Simulation summary

PET-MAD-S 1.6 (machine-learned potential) run on MoYRa2O6(110) surface (Fm-3m, #225), 6.0 Å thick layer finished: E_surf = 1.22 J/m²
PBEsol run on VTiC2(11-20) surface (P6_3/mmc, #194), 4.5 Å thick layer finished: E_surf = 3.47 J/m²
HSE06 run on MoCs2OCl5(100) surface (I4mm, #107), 10.7 Å thick layer finished: E_surf = 0.09 J/m²
HSE06 run on Cd2ZnSe3 (P3m1), (11-20) surface, 4.2 Å film finished: E_surf = 0.24 J/m²